DFT results

Task: estimate the HSE result for orthorhombic CaTaO3 (Imma, #74).
Answer: average volume per atom 12 Å³ per atom

Q: What does HISS give for TiNiCuAl (P-6m2)?
A: The average volume per atom is 13 Å³ per atom.

Q: What does r2SCAN+rVV10 give for tetragonal Fe2CoGe (P4/mmm, #123)?
A: The near-Fermi-level density of states (DOS, window half-width ≈ 0.2 eV) is 0.661 states/eV per atom, the Fermi-surface average of vF is 4.143 10⁵ m/s, the spin polarization around the Fermi energy is -47.16 % and the max. atomic spin moment ms is 2.875 μ_B.

Task: estimate the GGA-PBEsol result for monoclinic CaLaAgTe3 (P21/m, #11) (remark: doubtful).
Answer: average ε∞ 10.05, lattice thermal conductivity (κxx + κyy + κzz)/3 at 300 K 1.412 W m⁻¹ K⁻¹, average lattice thermal conductivity of the isotopically pure crystal at 300 K 1.423 W m⁻¹ K⁻¹ and orientationally averaged refractive index in the long-wavelength limit 3.170